First-principles data

## rhombohedral Ba₄HfO₆ [R3̄c]
DFT (r2SCAN) results
scattering efficiency S of the strongest band at Raman shifts above 50 cm⁻¹: 33.1 10⁻⁹ per cm and steradian
Raman efficiency summed over all non-longitudinal modes above 50 cm⁻¹: 120.2 10⁻⁹ per cm and steradian
fraction of the total integrated Raman intensity in the strongest peak: 28 %
maximum phonon frequency ω_max at the Gamma point (no NAC): 583 cm⁻¹